First-principles data

Heusler TiCo2Sn (Fm-3m), (110) surface, 4.2 Å film by PBEsol → specific surface energy 1.75 J/m^2
Zr8Sn, (110) film, about 14 Å thick ({100} on the underlying cubic axes), with Sc for the outermost Zr by PBEsol → DOS near E_F (about ±0.2 eV) 1.521 states/eV per atom